Computed values

We ran GW (G₀W₀@PBE) on Na2KSb (Fm-3m) (under biaxial strain of +1.6% in the (001) plane) and found that its calculated direct gap Eg,dir is 1.452 eV. Measurements on unstrained Na2KSb (Fm-3m) find a band gap of 1.0 eV.
When theta-alumina is calculated with PBEsol, the Debye temperature ΘD from the average sound velocity is 839.0 K. Experiment gives Al2O3 (phase not stated) a Debye temperature of 923 K (approximate).
We ran r2SCAN on InRuZr2 (P4/mmm) (pressure: 8 GPa) and found that its a is 3.126 Å, its c-axis length is 7.700 Å, its mass density is 8.793 g/cm^3, its mean nearest-neighbour distance is 2.850 Å, its minimum first-shell distance around Ru is 2.761 Å and its longest center-to-vertex distance in the Ru coordination polyhedron is 2.761 Å.
When GaZnRhIr (F-43m) (under biaxial strain of -1.5% in the (110) plane) is calculated with r2SCAN+SOC, the calculated bandgap energy is 0.0 eV.